Q: What does LAK on r²SCAN geometries give for an In atom (bonded to 6 O; 3.85 Å from the defect) at an O vacancy (charge 0; the missing O was bonded to 1 Ga and 3 Zn; nearest metals Zn at 1.6 Å, Ga at 1.7 Å, Zn at 2.3 Å, Zn at 2.5 Å and In at 3.2 Å) in a-InGaZnO (In:Ga:Zn = 3:2:1) (remark: such values missed their lab check, which had only other elements; a learned potential made the glass)?
A: The quadrupole coupling C_Q of ¹¹⁵In is 179 MHz.

Task: estimate the r2SCAN result for an In atom (bonded to 6 O; 3.05 Å from the defect) at interstitial H (charge -1; as H on metal; nearest metals Ga at 1.6 Å, Ga at 2.3 Å, Ga at 2.5 Å, Ga at 2.7 Å and Ga at 3.0 Å) in a-InGaZnO (In:Ga:Zn = 2:3:1) (remark: such values missed their lab check, which had only other elements; a learned potential made the glass; usually not the lowest form at this charge; the sign means little, as η is near 1).
Answer: quadrupole coupling C_Q of ¹¹⁵In 239 MHz and field-gradient asymmetry η 0.94

Q: What does r2SCAN give for an In atom (bonded to 5 O; 2.85 Å from the defect) at interstitial H (charge +1; as a hydroxyl; nearest metals In at 2.5 Å, In at 2.6 Å, In at 2.7 Å, In at 2.8 Å and Zn at 2.9 Å) in amorphous oxide of In and Zn in the atomic ratio 5:1 (remark: such values missed their lab check, which had only other elements; a learned potential made the glass)?
A: The quadrupole coupling C_Q of ¹¹⁵In is 300 MHz and the field-gradient asymmetry η is 0.85.

Task: estimate the HSE06 on r²SCAN geometries result for an In atom (bonded to 4 O; 3.43 Å from the defect) at an O vacancy holding one H (charge -1; as H on metal; the missing O was bonded to 4 In; nearest metals In at 2.0 Å, In at 2.2 Å, In at 2.4 Å, In at 2.6 Å and Ga at 3.4 Å) in amorphous oxide of In and Ga in the atomic ratio 2:1 (remark: such values missed their lab check, which had only other elements; a learned potential made the glass; it may ionize in a larger cell; metals trap two of the electrons, and in HSE06 such forms are almost never as stable as charge +1; includes a lasting rearrangement of the glass).
Answer: quadrupole coupling C_Q of ¹¹⁵In -128 MHz

Task: estimate the HSE06 on r²SCAN geometries result for an In atom (with a share of the trapped electrons; neighbours O at 2.11, 2.18 and 2.20 Å; nearest metal In at 2.77 Å; 2.84 Å from the defect) at interstitial H (charge -1; as a hydroxyl; nearest metals Ga at 2.5 Å, Ga at 2.5 Å, In at 2.6 Å, In at 2.7 Å and In at 2.8 Å) in amorphous In-Ga-Zn oxide (In:Ga:Zn = 4:1:1) (remark: such values missed their lab check, which had only other elements; a learned potential made the glass; the structure isn't a minimum in HSE06; metals trap two of the electrons, and in HSE06 such forms are almost never as stable as charge +1).
Answer: quadrupole coupling C_Q of ¹¹⁵In 307 MHz and field-gradient asymmetry η 0.39

Task: estimate the LAK on r²SCAN geometries result for an In atom (bonded to 5 O and 1 H; to 6 O without the defect; 2.25 Å from the defect) at an O vacancy holding two H (charge +2; as one H on metal and a hydroxyl; the missing O was bonded to 4 In; nearest metals In at 2.1 Å, In at 2.3 Å, In at 2.3 Å, In at 2.6 Å and Ga at 3.5 Å) in a-InGaZnO (In:Ga:Zn = 3:1:2) (remark: such values missed their lab check, which had only other elements; a learned potential made the glass).
Answer: quadrupole coupling C_Q of ¹¹⁵In 133 MHz

Task: estimate the LAK on r²SCAN geometries result for an In atom (bonded to 5 O; to 6 O without the defect; 2.43 Å from the defect) at interstitial H (charge -1; as a hydroxyl; nearest metals Ga at 2.3 Å, In at 2.4 Å, Ga at 2.6 Å, In at 2.6 Å and In at 3.4 Å) in amorphous oxide of In and Ga in the atomic ratio 3:1 (remark: such values missed their lab check, which had only other elements; a learned potential made the glass; it may ionize in a larger cell; metals trap two of the electrons, and in HSE06 such forms are almost never as stable as charge +1).
Answer: quadrupole coupling C_Q of ¹¹⁵In 310 MHz

Task: estimate the r2SCAN result for an In atom (bonded to 5 O; 2.93 Å from the defect) at an O vacancy (charge +2; the missing O was bonded to 2 In and 1 Zn; nearest metals Zn at 1.5 Å, In at 2.1 Å, Zn at 2.7 Å, In at 2.9 Å and Zn at 3.1 Å) in amorphous oxide of In and Zn in the atomic ratio 2:1 (remark: such values missed their lab check, which had only other elements; a learned potential made the glass; the sign means little, as η is near 1).
Answer: quadrupole coupling C_Q of ¹¹⁵In -238 MHz and field-gradient asymmetry η 0.91

Q: What does LAK on r²SCAN geometries give for an In atom (bonded to 4 O; 3.62 Å from the defect) at an O vacancy (charge 0; the missing O was bonded to 1 In and 3 Zn; nearest metals Zn at 1.6 Å, In at 1.6 Å, Zn at 2.2 Å, Zn at 2.8 Å and In at 3.3 Å) in amorphous oxide of In and Zn in the atomic ratio 1:2 (remark: such values missed their lab check, which had only other elements; a learned potential made the glass; it may ionize in a larger cell)?
A: The quadrupole coupling C_Q of ¹¹⁵In is -181 MHz.

Task: estimate the HSE06 on r²SCAN geometries result for an In atom (bonded to 6 O; 3.31 Å from the defect) at an O vacancy holding two H (charge +2; as one H on metal and a hydroxyl; the missing O was bonded to 2 In and 2 Zn; nearest metals Zn at 1.9 Å, Zn at 1.9 Å, In at 2.6 Å, In at 2.9 Å and Zn at 3.3 Å) in amorphous oxide of In and Zn in the atomic ratio 1:5 (remark: such values missed their lab check, which had only other elements; a learned potential made the glass).
Answer: quadrupole coupling C_Q of ¹¹⁵In -289 MHz

Task: estimate the r2SCAN result for an In atom (bonded to 6 O; 3.68 Å from the defect) at interstitial H (charge -1; as a hydroxyl; nearest metals Zn at 2.5 Å, In at 2.5 Å, Zn at 2.6 Å, In at 2.7 Å and Zn at 2.7 Å) in amorphous In-Zn oxide (In:Zn = 1:3) (remark: such values missed their lab check, which had only other elements; a learned potential made the glass; it may ionize in a larger cell; metals trap two of the electrons, and in HSE06 such forms are almost never as stable as charge +1).
Answer: quadrupole coupling C_Q of ¹¹⁵In 132 MHz and field-gradient asymmetry η 0.54

Q: What does r2SCAN give for an In atom (bonded to 6 O; 2.79 Å from the defect) at interstitial H (charge +1; as a hydroxyl; nearest metals Ga at 2.3 Å, Ga at 2.5 Å, Ga at 2.6 Å, In at 2.8 Å and In at 2.9 Å) in amorphous oxide of In and Ga in the atomic ratio 1:2 (remark: such values missed their lab check, which had only other elements; a learned potential made the glass)?
A: The quadrupole coupling C_Q of ¹¹⁵In is -126 MHz and the field-gradient asymmetry η is 0.59.

Q: What does HSE06 on r²SCAN geometries give for an In atom (bonded to 5 O and 1 H; to 5 O without the defect; 1.88 Å from the defect) at an O vacancy holding one H (charge -1; as H on metal; the missing O was bonded to 1 In and 2 Ga; nearest metals In at 1.9 Å, Ga at 2.0 Å, Ga at 2.8 Å, Ga at 3.5 Å and Ga at 3.6 Å) in amorphous In-Ga oxide (In:Ga = 1:5) (remark: such values missed their lab check, which had only other elements; a learned potential made the glass; it may ionize in a larger cell; metals trap two of the electrons, and in HSE06 such forms are almost never as stable as charge +1)?
A: The quadrupole coupling C_Q of ¹¹⁵In is 271 MHz.

Q: What does LAK on r²SCAN geometries give for an In atom (bonded to 6 O; to 5 O without the defect; 2.75 Å from the defect) at interstitial H (charge -1; as a hydroxyl; nearest metals Zn at 2.5 Å, Zn at 2.6 Å, In at 2.7 Å, In at 2.8 Å and In at 3.1 Å) in amorphous In-Ga-Zn oxide (In:Ga:Zn = 1:3:6) (remark: such values missed their lab check, which had only other elements; a learned potential made the glass; metals trap two of the electrons, and in HSE06 such forms are almost never as stable as charge +1)?
A: The quadrupole coupling C_Q of ¹¹⁵In is 275 MHz.

Task: estimate the HSE06 on r²SCAN geometries result for an In atom (bonded to 6 O at 2.07 to 2.38 Å) in a-InGaZnO (In:Ga:Zn = 1:2:1) (no defects, quench #5) (remark: such values missed their lab check, which had only other elements; a learned potential made the glass).
Answer: quadrupole coupling C_Q of ¹¹⁵In 268 MHz

Task: estimate the r2SCAN result for an In atom (bonded to 5 O; 3.90 Å from the defect) at interstitial H (charge -1; as H on metal; nearest metals Zn at 1.6 Å, In at 1.9 Å, In at 3.0 Å, In at 3.4 Å and In at 3.5 Å) in amorphous In-Ga-Zn oxide (In:Ga:Zn = 3:1:1) (remark: such values missed their lab check, which had only other elements; a learned potential made the glass; usually not the lowest form at this charge).
Answer: quadrupole coupling C_Q of ¹¹⁵In 196 MHz and field-gradient asymmetry η 0.56

Task: estimate the LAK on r²SCAN geometries result for an In atom (bonded to 5 O; to 6 O without the defect; 3.65 Å from the defect) at an O vacancy with one H 2.2 Å away (charge -1; as H on metal; the missing O was bonded to 1 In, 1 Ga and 2 Zn; the metals nearest to the vacant site are Ga at 1.7 Å, Zn at 1.8 Å, Zn at 2.3 Å, In at 2.4 Å and Zn at 2.9 Å) in a-InGaZnO4 (cooling rate 3 K/ps) (remark: such values missed their lab check, which had only other elements; a learned potential made the glass; metals trap two of the electrons, and in HSE06 such forms are almost never as stable as charge +1).
Answer: quadrupole coupling C_Q of ¹¹⁵In -267 MHz

Q: What does r2SCAN give for an In atom (bonded to 6 O; 3.66 Å from the defect) at an O vacancy with one H 3.3 Å away (charge -1; as H on metal; the missing O was bonded to 3 In; the metals nearest to the vacant site are In at 1.4 Å, In at 1.9 Å, In at 2.3 Å, In at 3.1 Å and In at 3.8 Å) in amorphous In2O3 (remark: such values missed their lab check, which had only other elements; a learned potential made the glass; metals trap two of the electrons, and in HSE06 such forms are almost never as stable as charge +1; the sign means little, as η is near 1)?
A: The quadrupole coupling C_Q of ¹¹⁵In is 118 MHz and the field-gradient asymmetry η is 0.98.

Task: estimate the LAK on r²SCAN geometries result for an In atom (with a share of the trapped electrons; neighbours O at 2.07, 2.10 and 2.19 Å; nearest metal In at 2.92 Å; 1.41 Å from the defect) at an O vacancy (charge 0; the missing O was bonded to 4 In; nearest metals In at 1.4 Å, In at 2.0 Å, In at 2.4 Å, In at 2.5 Å and Zn at 3.3 Å) in amorphous oxide of In and Zn in the atomic ratio 1:1 (remark: such values missed their lab check, which had only other elements; a learned potential made the glass).
Answer: quadrupole coupling C_Q of ¹¹⁵In -225 MHz and field-gradient asymmetry η 0.71

Task: estimate the HSE06 on r²SCAN geometries result for an In atom (bonded to 6 O at 2.10 to 2.30 Å) in amorphous In-Ga-Zn oxide (In:Ga:Zn = 2:1:3) (defect-free, quenched sample 5) (remark: such values missed their lab check, which had only other elements; a learned potential made the glass).
Answer: quadrupole coupling C_Q of ¹¹⁵In -189 MHz

Q: What does r2SCAN give for an In atom (bonded to 5 O; 3.87 Å from the defect) at an O vacancy holding one H (charge -1; as H on metal; the missing O was bonded to 2 In and 1 Ga; nearest metals Ga at 1.5 Å, In at 1.8 Å, In at 2.3 Å, Ga at 3.0 Å and Ga at 3.3 Å) in amorphous In-Ga oxide (In:Ga = 1:1) (remark: such values missed their lab check, which had only other elements; a learned potential made the glass; it may ionize in a larger cell; metals trap two of the electrons, and in HSE06 such forms are almost never as stable as charge +1)?
A: The quadrupole coupling C_Q of ¹¹⁵In is 296 MHz and the field-gradient asymmetry η is 0.88.

Task: estimate the HSE06 on r²SCAN geometries result for an In atom (bonded to 5 O; 2.74 Å from the defect) at an O vacancy (charge 0; the missing O was bonded to 1 In and 2 Zn; nearest metals Zn at 1.9 Å, Zn at 2.0 Å, Ga at 2.7 Å, In at 2.7 Å and Zn at 3.5 Å) in a-InGaZnO (In:Ga:Zn = 1:1:2) (remark: such values missed their lab check, which had only other elements; a learned potential made the glass).
Answer: quadrupole coupling C_Q of ¹¹⁵In 301 MHz

Q: What does LAK on r²SCAN geometries give for an In atom (bonded to 5 O; 3.70 Å from the defect) at an O vacancy (charge +2; the missing O was bonded to 4 In; nearest metals In at 2.1 Å, In at 2.2 Å, In at 2.5 Å, In at 2.6 Å and Zn at 3.4 Å) in a-InGaZnO (In:Ga:Zn = 10:1:1) (remark: such values missed their lab check, which had only other elements; a learned potential made the glass)?
A: The quadrupole coupling C_Q of ¹¹⁵In is 320 MHz.

Q: What does r2SCAN give for an In atom (bonded to 4 O and 1 H; to 5 O without the defect; 1.95 Å from the defect) at an O vacancy holding one H (charge +1; as H on metal; the missing O was bonded to 2 In and 1 Ga; nearest metals In at 1.9 Å, In at 2.1 Å, Ga at 2.8 Å, Zn at 3.3 Å and Ga at 3.4 Å) in a-InGaZnO (In:Ga:Zn = 1:3:2) (remark: such values missed their lab check, which had only other elements; a learned potential made the glass)?
A: The quadrupole coupling C_Q of ¹¹⁵In is 302 MHz and the field-gradient asymmetry η is 0.85.